First-principles data

Within DFT (r2SCAN), cubic Ti2FeOs (space group #225) is found to have a heat of formation of -0.51 eV atom⁻¹.
Within hybrid DFT (HSE06), rhombohedral silver(I) nitrate (space group #167) is found to have a heat of formation of -0.26 eV atom⁻¹. When AgNO3 (Pbca) is measured, the formation enthalpy is -124 kJ/mol (298 K).
Within DFT (r2SCAN), orthorhombic TiCoH (space group #51) is found to have a heat of formation of -0.39 eV atom⁻¹.
Rb2NaBiF6 (space group Fm-3m) was studied in hybrid DFT (HSE06), where its heat of formation equals -2.69 eV atom⁻¹.
monoclinic gadolinium disulfide (space group #14) was studied in DFT-PBE, where its heat of formation equals -1.76 eV atom⁻¹.
tetragonal LaRuSi (space group #129) was studied in DFT-PBE, where its heat of formation equals -0.78 eV atom⁻¹.
Cs3GaF6 (space group Fm-3m) was studied in DFT-PBE, where its heat of formation equals -2.77 eV atom⁻¹.
Within DFT-PBE, tetragonal Ag2GaBS4 (space group #82) is found to have a heat of formation of -0.38 eV atom⁻¹.
Within DFT-PBE, tetragonal Hf3Ga11 (space group #123) is found to have a heat of formation of -0.30 eV atom⁻¹.
Within optB86b-vdW, RbCa(OH)3 (space group R3) is found to have a heat of formation of -1.74 eV atom⁻¹.
rhombohedral LaCeIr4 (space group #166) was studied in DFT (r2SCAN), where its heat of formation equals -0.79 eV atom⁻¹.
Within hybrid DFT (HSE06), triclinic Lu2Hf5O13 (space group #1) is found to have a heat of formation of -3.63 eV atom⁻¹.
Within DFT (r2SCAN), cubic CaHo2O4 (space group #227) is found to have a heat of formation of -3.67 eV atom⁻¹.
Within DFT-PBE, hexagonal InAlF4 (space group #180) is found to have a heat of formation of -2.86 eV atom⁻¹.
cubic SmRhBi (space group #216) was studied in DFT-PBE, where its heat of formation equals -0.71 eV atom⁻¹.
Within r²SCAN+rVV10, monoclinic Rb3As7 (space group #9) is found to have a heat of formation of -0.44 eV atom⁻¹.
Lu4Sn3O12 (space group P-1) was studied in DFT (r2SCAN), where its heat of formation equals -2.92 eV atom⁻¹.
hexagonal Os6GaB3 (space group #187) was studied in DFT (r2SCAN), where its heat of formation equals -0.14 eV atom⁻¹.
Within DFT (r2SCAN), tetragonal MgTi2Ag2 (space group #139) is found to have a heat of formation of -0.09 eV atom⁻¹.
Within DFT (r2SCAN), Sc4AsP2 (space group C2/c) is found to have a heat of formation of -1.40 eV atom⁻¹.
tetragonal MgNiO2 (space group #141) was studied in r²SCAN+U, where its heat of formation equals -2.15 eV atom⁻¹.
Within r²SCAN+U, NiMo2O6 (space group Pbcn) is found to have a heat of formation of -1.82 eV atom⁻¹.
Within DFT (r2SCAN), orthorhombic La2AlSi2 (space group #71) is found to have a heat of formation of -0.68 eV atom⁻¹.
MgFeGe (space group P4/nmm) (no spin) was studied in DFT (r2SCAN), where its heat of formation equals 0.01 eV atom⁻¹.
tetragonal K2TeI4 (space group #123) was studied in DFT (r2SCAN), where its heat of formation equals -1.01 eV atom⁻¹.
tetragonal BaTi2P2 (space group #139) was studied in DFT (r2SCAN), where its heat of formation equals -1.18 eV atom⁻¹.
Within r²SCAN+rVV10, rhombohedral NaSrBr3 (space group #148) is found to have a heat of formation of -2.13 eV atom⁻¹.
Within DFT (r2SCAN), YScIr4B4 (space group F222) is found to have a heat of formation of -0.77 eV atom⁻¹.
Within DFT (r2SCAN), rhombohedral NaCuNb2O6 (space group #146) is found to have a heat of formation of -2.40 eV atom⁻¹.
Within HSEsol, triclinic BaGa2GeTe6 (space group #1) is found to have a heat of formation of -0.64 eV atom⁻¹.
monoclinic cadmium pyrosulfate (space group #15) was studied in DFT (r2SCAN), where its heat of formation equals -1.40 eV atom⁻¹.
triclinic Na2Sr2W3O12 (space group #1) was studied in hybrid DFT (HSE06), where its heat of formation equals -2.44 eV atom⁻¹.